HSE06 hybrid DFT run on V3Fe (space group Pm-3n), Al substituting for Fe, 1 in 8 finished: D(E) averaged from about 0.4 eV below to about 0.4 eV above EF = 0.518 states/eV per atom
HSEsol run on rock-salt manganese mononitride (space group #225), Pb_Mn, on 1 of 16 sublattice sites (remark: not the ground state) finished: D(E) averaged from about 0.4 eV below to about 0.4 eV above EF = 0.217 states/eV per atom, spin polarization near the Fermi level = 85.21 %, maximum site-projected spin moment = 3.892 μB
r2SCAN meta-GGA run on Co1 Cu1 La2 O6 (space group #148) (remark: doubtful) finished: D(E) averaged from about 0.4 eV below to about 0.4 eV above EF = 0.166 states/eV per atom, spin polarization near the Fermi level = -36.99 %, maximum site-projected spin moment = 2.661 μB
DFT (PBEsol) run on Fe1 Ni2 Pd1 Pt1 (space group #1) finished: D(E) averaged from about 0.4 eV below to about 0.4 eV above EF = 0.995 states/eV per atom, spin polarization near the Fermi level = -43.01 %, maximum site-projected spin moment = 2.931 μB, excess enthalpy over a mechanical mixture of P-1 FePdNi3 and P-1 FePdPt3 = -22.16 meV per atom
WC run on Ag1 Au1 Pt8 (space group #10) finished: D(E) averaged from about 0.4 eV below to about 0.4 eV above EF = 1.239 states/eV per atom, excess enthalpy over a mechanical mixture of R-3m Pt4Ag and R-3m Pt4Au = -5.202 meV per atom
OFR2 run on Pt7 Rh2 (space group #162) finished: D(E) averaged from about 0.4 eV below to about 0.4 eV above EF = 1.586 states/eV per atom
DFT-LDA run on Ni1 Rh2 Ru7 (space group #156) finished: D(E) averaged from about 0.4 eV below to about 0.4 eV above EF = 1.026 states/eV per atom
DFT (PBEsol) run on NiAs-type PtSn (space group #194), Zn_Sn, on 1 of 24 sublattice sites finished: D(E) averaged from about 0.4 eV below to about 0.4 eV above EF = 0.347 states/eV per atom
WC run on TaSn3S6Se2, neutral S vacancy (site 3 of 6) in a sheet, 36-atom cell finished: D(E) averaged from about 0.4 eV below to about 0.4 eV above EF = 0.252 states/eV per atom
MVS run on C3 Si4 Sn1 (space group #160) finished: D(E) averaged from about 0.4 eV below to about 0.4 eV above EF = 0.097 states/eV per atom
DFT (PBEsol) run on Pd2AgCuIn (space group R3m) finished: D(E) averaged from about 0.4 eV below to about 0.4 eV above EF = 0.523 states/eV per atom
DFT-LDA run on TiMo2Ge6 (space group C222), As substituting for Ge (next to 5 Ge, 2 Mo and 3 Ti), 1 in 24 finished: D(E) averaged from about 0.4 eV below to about 0.4 eV above EF = 0.417 states/eV per atom
r2SCAN meta-GGA run on Y5Sc4Rh4 (space group I4/m) finished: D(E) averaged from about 0.4 eV below to about 0.4 eV above EF = 0.938 states/eV per atom
HSEsol run on Au1 Cu1 (space group #51), Au_Cu^×, 32 atoms per supercell finished: D(E) averaged from about 0.4 eV below to about 0.4 eV above EF = 0.217 states/eV per atom
HSE06 hybrid DFT run on Ca2 Ga3 Ir4 Sn1 (space group #115), Ca_Ga^× (4-fold site), 30 atoms per supercell finished: D(E) averaged from about 0.4 eV below to about 0.4 eV above EF = 0.310 states/eV per atom
r2SCAN+SOC run on Au8 Pd3 (space group #12), Hg_Au (site 3 of 4), on 1 of 24 sublattice sites finished: D(E) averaged from about 0.4 eV below to about 0.4 eV above EF = 0.311 states/eV per atom